Simulation summary

compound	symmetry	case	theory	remark	energy of formation [eV]
GeSi3O8	Cmmm	neutral O vacancy (site 3 of 3), 24-atom cell, from the pure elements	PBEsol	doubtful: it includes the strain energy of another functional's geometry	6.44
CrTiZrN3	P3m1	neutral vacancy on the N sublattice (next to 3 Ti and 3 Zr), 24-site supercell, all Δμ = 0 relative to the elemental phases	PET-OMat-S (machine-learned potential)	-	2.94
Ga4PN3	P-43m	neutral N antisite on the P site, 64-site supercell, all Δμ = 0 relative to the elemental phases	r2SCAN	-	-1.59
barium tetrafluorostannate (BaSnF4)	P4/nmm	neutral vacancy on the F sublattice (next to 1 Sn), 24-site supercell, all Δμ = 0 relative to the elemental phases	r2SCAN+D3(BJ)	doubtful: the run may have ended in a false, metastable or unconverged electronic or spin state	5.70
α-germanium	-	neutral interstitial H atom, 54-site supercell, all Δμ = 0 relative to the elemental phases	SCAN	doubtful: it includes the strain energy of another functional's geometry	1.48
ZrTaIr2Si2	Pmn2_1	neutral vacancy on the Ir sublattice (site 2 of 2), 24-site supercell, all Δμ = 0 relative to the elemental phases	r2SCAN+rVV10	doubtful: it includes the strain energy of another functional's geometry	3.21
Cd2SSe	P4/mmm	neutral S antisite on the Se site, 32-site supercell, all Δμ = 0 relative to the elemental phases	PET-MAD-S 1.6 (machine-learned potential)	-	-0.24
InGaN2	Cm	neutral interstitial N, 36-site supercell, all Δμ = 0 relative to the elemental phases	PBE+D3	doubtful: it includes the strain energy of another functional's geometry	3.58
cubic titanium dihydride	-	neutral vacancy on the H sublattice, 48-atom host supercell, H-rich regime	PBE	doubtful: it includes the strain energy of another functional's geometry	0.73
NiCuAl	P3m1	neutral Cu antisite on the Ni site, 27-site supercell, all Δμ = 0 relative to the elemental phases	PBEsol	-	0.24
GeSi4C5	R3m	neutral Si antisite on the C site (site 3 of 5), 40-site supercell, all Δμ = 0 relative to the elemental phases	PBE+D3(BJ)	doubtful: it includes the strain energy of another functional's geometry	3.65
ZrSiC2	R3m	neutral vacancy on the C sublattice (next to 1 Si), +3.6% biaxial strain in the (0001) plane of the ordered structure, 28-atom supercell, referenced to the pure elements	r2SCAN	doubtful: it includes the strain energy of another functional's geometry	1.53